Calculated properties

compound	case	functional	remark	result
α-cristobalite SiO2 cut along the (101) plane and hydroxylated to 4.9 Q³ Si–OH groups per nm²	etch step (*NH)(*O)2SiF + HCl(g) → (*NH)(*O)SiClF + *OH (HCl breaking the Si-O back bond; NH in place of one of the site's O neighbours), lateral cell size: 1.63 nm²	r2SCAN+rVV10	this method missed its lab check on barriers	E_act (adsorbed reactants → TS) 1.50 eV; saddle-point energy relative to the separated-reactant asymptote 1.14 eV; backward activation energy E_a,b 0.38 eV
(OH + H)/Si(100)-(2×1) at one pair per dimer with all OH along the same edge of the row	reaction O-H* + O-SiH2(NEt2)* → (O)2SiH2* + HNEt2 (later ligand exchange; following O-H* + SiH2(NEt2)2 → O-SiH2(NEt2)* + HNEt2; the grafted Si is bonded to one O of the surface), computational cell spanning 1.18 nm^2	HSE06-D3(BJ)//r2SCAN+rVV10 with a CCSD(T) cluster correction	r2SCAN+rVV10 missed its lab check on barriers; may be largely strain	activation energy 0.86 eV; reverse barrier from the adsorbed products 1.05 eV
otherwise H-terminated diamond(001)-(2×1) surface	reaction SiH3* → SiH2* + H* (decomposition of an adsorbed fragment; the group's H moves to a surface C atom that is bonded to its site) at the two atoms of one dimer (C-SiH3 and bare C), 1.01 nm² simulation cell	RPBE//r2SCAN+rVV10	r2SCAN+rVV10 missed its lab check on barriers	activation energy 0.86 eV; ΔE‡_rev 1.43 eV
Si0.5Ge0.5(100)-(2×1), with one Cl on each dimer atom	etch step H(g) → H (on the site's neighbour Si), with none of the surface's bonds parted (the first reaction of H• near the Si-Si back bond of (*Si)2SiCl2; once the site has reacted with 1 Cl2), near the site: one Si that starts bonded to Si at 2.33, Si at 2.35, Si at 2.35 and Ge at 2.41 Å, 1.22 nm² cell	HSE06-D3(BJ)//r2SCAN+rVV10 with a CCSD(T) cluster correction	this method missed its lab check on barriers; another bond may react more easily; includes the strain of a crowded layer; one random arrangement of the alloy; semilocal DFT tends to lower or remove radicals' barriers; the saddle may be that of another motion	E_act (adsorbed reactants → TS) 0.15 eV; saddle-point energy relative to the separated-reactant asymptote 0.13 eV; overall E_a (max. rise from any state to a later state) 0.15 eV